According to DFT (r2SCAN), NaAs (P21/c) has a stiffness coefficient c44 of 17.1 GPa, a stiffness coefficient c55 of 15.9 GPa, a stiffness coefficient c66 of 14.4 GPa, a stiffness coefficient c15 of 4.5 GPa, a stiffness coefficient c25 of -3.3 GPa and a stiffness coefficient c35 of -3.9 GPa.